Task: estimate the r²SCAN result for the Al_Ge–Hᵢ center in diamond-cubic germanium (at the measured lattice, charge 0, atom: Ge with 1 H at 1.59 Å and 3 Ge at 2.43 to 2.44 Å, 1.6 Å from the defect).
Answer: ground-state partial charge on germanium from Bader analysis 0.23 e and defect-induced change in the Bader charge on germanium 0.23 e